Computed values

Formula	Space group	Functional	Theoretical band gap with SOC [eV]
BaAgBi	P6_3/mmc	hybrid DFT (HSE06)	0.00